First-principles data

| Formula | System | Theory | Remark | C_Q(⁶⁷Zn) [MHz] |
|---|---|---|---|---|
| a-InGaZnO4 (cooling rate 270 K/ps) | Zn atom (bonded to 5 O; 2.87 Å from the defect) at an O vacancy holding two H (charge 0; as two H on metals; the missing O was bonded to 2 Ga and 1 Zn; nearest metals Zn at 1.8 Å, Ga at 2.0 Å, Ga at 2.2 Å, In at 3.6 Å and Zn at 3.7 Å) | HSE06 on r²SCAN geometries | such values missed their lab check; a learned potential made the glass; includes a lasting rearrangement of the glass | 15.4 |